DFT results

r2SCAN meta-GGA gives Ba3Fe2GeO9 in P-3m1 a formation energy of -2.23 eV/atom. WC gives NaRuFeP2 in C2 (remark: doubtful: it includes the strain energy of another functional's geometry) a formation energy of -0.58 eV/atom. HSE06 hybrid DFT predicts that Ni7AuSn8 in P-3m1 has a formation energy of -0.25 eV/atom. r2SCAN meta-GGA gives Zr3NbIn2C2 in P3m1 a formation energy of -0.78 eV/atom. MS-B86bl gives Co3Ni2Cu2 in R3m (remark: doubtful: it includes the strain energy of another functional's geometry) a formation energy of 0.03 eV/atom. vdW-DF-cx gives Mo3Ir2Ni in P-6m2 (remark: doubtful: it includes the strain energy of another functional's geometry) a formation energy of -0.08 eV/atom. DFT-LDA predicts that Mg3Pd4Cd2 in P-3m1 (remark: doubtful: it includes the strain energy of another functional's geometry) has a formation energy of -0.55 eV/atom. revTPSS gives BaSrCo2O6 in P4/mmm (started as P4/m) (remark: doubtful: it includes the strain energy of another functional's geometry) a formation energy of -1.70 eV/atom. GGA-PBEsol gives BaCaHgP2 in P1 (P1 atomic arrangement with 57% mixed pairs) a formation energy of -0.87 eV/atom. PET-MAD-S 1.6 (machine-learned potential) predicts that TaCu6Al5 in Cmmm has a formation energy of -0.14 eV/atom. r2SCAN meta-GGA predicts that In2Ga3NSb4 in R3m has a formation energy of 0.07 eV/atom. r2SCAN meta-GGA gives In3Ga2As5 in C2 a formation energy of -0.41 eV/atom. N12 predicts that WRh in Pmma has a formation energy of -0.16 eV/atom. RPA@PBEsol gives Pt5CuZn4 in P4/mmm (remark: doubtful: it includes the strain energy of another functional's geometry) a formation energy of -0.54 eV/atom. GGA-PBEsol gives LuZrInAl in P4mm a formation energy of -0.39 eV/atom. r2SCAN+rVV10 gives Rh2I5Br in Cm a formation energy of -0.68 eV/atom. r2SCAN meta-GGA gives Ni7Sn in P-6m2 (remark: doubtful) a formation energy of 0.02 eV/atom. HSE06 hybrid DFT gives Lu4CGa2 in I4/mmm a formation energy of -0.53 eV/atom. OFR2 gives Nb3Mn5Co3Ga in P3m1 (remark: doubtful: it includes the strain energy of another functional's geometry) a formation energy of -0.17 eV/atom. PET-MAD-S 1.6 (machine-learned potential) predicts that Ti3Mo in Cmcm (remark: doubtful: it relaxed to a cell whose proportions differ from the given one's by over 8%) has a formation energy of -0.06 eV/atom. GGA-PBEsol predicts that Co3Ga2Al in I4/mmm has a formation energy of -0.44 eV/atom. r2SCAN meta-GGA gives La3Ag3Sb4 in I-43d a formation energy of -0.91 eV/atom. r2SCAN meta-GGA gives Ca2ZnSn2 in C2/m a formation energy of -0.62 eV/atom. r2SCAN meta-GGA predicts that GeBiS in C2/m (remark: doubtful: it includes the strain energy of another functional's geometry) has a formation energy of -0.15 eV/atom.